Computed values

Crystal	Symmetry	Case	Functional	Remark	Result
Sc2Ge2S5	P-3m1	sheet, 1 layer	DFT (LDA)	-	formation energy per atom -1.26 eV/atom
TiSiC2	R3m	-	DFT (PBEsol)	-	C$_{13}$ 102.7 GPa; C$_{33}$ 371.6 GPa; C$_{44}$ 23.73 GPa; ν$_H$ 0.349
magnesium sulfide MgS	P6$_3$mc, hexagonal	(10$\bar{1}$0) facet, 3.4 Å film	DFT (LDA)	-	⟨d$_{NN}$⟩ 2.331 angstrom; separation of the film's two opposite outermost atomic planes 3.078 angstrom; shortest interatomic contact 2.327 angstrom
rock-salt LiCl	-	(110) facet, 19.7 Å film	DFT (PBE)	doubtful: it includes the strain energy of another functional's geometry	surface energy γ 0.30 J/m2
Zn$_5$S$_2$Se$_2$Te	I$\bar{4}$m2, tetragonal	(100) facet, 8.1 Å film	SevenNet-l3i5+D3(BJ) (machine-learned potential)	-	surface energy γ 0.57 J/m2
tantalum niobium carbide TaNbC	P3m1, trigonal	(11$\bar{2}$0) facet, 6.3 Å film	DFT (PBE)	-	electron work function 3.49 eV
1T-HfS2	P-3m1	sheet, 4 layers	MACE-MPA-0+D3(BJ) (machine-learned potential)	-	cleavage energy 0.37 J/m2
scandium vanadium nitride Sc$_2$VN$_3$	P$\bar{3}$m1, trigonal	-	r2SCAN+D3(BJ)	-	DOS within ~0.2 eV of E$_F$ 0.273 states/eV per atom